Computed values

When monoclinic Cu₂GaSe₃ (copper gallium selenide) (Cc) is calculated with r²SCAN+rVV10, the shear modulus is 24 GPa and the Young's modulus is 65 GPa.

We ran r2SCAN on MoPt2 (Immm) and found that its shear modulus is 146 GPa and its Young's modulus is 375 GPa.

We ran LDA on CsCl-type GaNi and found that its shear modulus is 53 GPa and its Young's modulus is 146 GPa.

When rhombohedral CaHfB₂O₆ (R3̄) is calculated with LDA, the shear modulus is 62 GPa and the Young's modulus is 162 GPa.

When monoclinic Sr₂ZnMoO₆ (strontium zinc molybdenum oxide) (P2₁/c) is calculated with r2SCAN, the shear modulus is 60 GPa and the Young's modulus is 159 GPa.

We ran r²SCAN+rVV10 on Cu2BeSiS4 (I-42m) and found that its shear modulus is 45 GPa and its Young's modulus is 117 GPa.

We ran r²SCAN+U on schafarzikite-type MnSb₂O₄ and found that its shear modulus is 17 GPa and its Young's modulus is 46 GPa.

When CaLa2SnO6 (R3) is calculated with r2SCAN, the shear modulus is 47 GPa and the Young's modulus is 125 GPa.